Calculated properties

monoclinic Ca2PtAu in P21/m, No. 11 was studied in r²SCAN, where its average net Bader charge per Ca atom equals 1.40 e, its average net Bader charge per Pt atom equals -1.59 e and its average net Bader charge per Au atom equals -1.21 e.

Within r²SCAN+rVV10, C16H22STi in P-1 is found to have a minimum C–H interatomic distance of 1.08 Å, a distance between nearest carbon atoms of 1.39 Å, a minimum C–S interatomic distance of 1.79 Å and a minimum Ti–C interatomic distance of 2.09 Å.

Within r²SCAN, tetragonal Ru2CuZn in P4mm, No. 99 is found to have an absorptive part ε_2 of the interband dielectric function averaged from 800 to 2500 nm of 37.

Within r²SCAN+U, monoclinic bismuth manganite in C2/c, No. 15 is found to have a conduction-band effective mass at 5° from [101] of 0.63 m₀, an electron effective mass along b of 1.2 m₀ and a conduction-band effective mass at 7° from [10−1] of 6.2 m₀.

Within HSE06, monoclinic KLaCr2O8 in P21/c, No. 14 is found to have a computed minimum direct band gap of 4.09 eV and a computed fundamental gap including spin–orbit effects of 4.09 eV.

Within r²SCAN+U, monoclinic Ba2Cu5F14 in C2/c, No. 15 is found to have an average net Bader charge per Ba atom of 1.76 e, an average net Bader charge per Cu atom of 1.43 e and an average net Bader charge per F atom of -0.76 e.

B2 LaZn was studied in r²SCAN, where its reflectance (λ = 450 nm) equals 66 %, its reflectance (λ = 550 nm) equals 63 %, its reflectance (λ = 633 nm) equals 58 % and its reflectance (λ = 650 nm) equals 58 %.

monoclinic Tl2HgMnCl6 in C2/m, No. 12 was studied in r²SCAN+U+rVV10, where its DOS-weighted average of E − E_VBM over occupied Mn 3d states equals -3.19 eV, its electron occupation of the 3p subshell per chlorine atom equals 5.6 and its DOS-weighted average of E − E_VBM over occupied Cl 3p states equals -2.52 eV.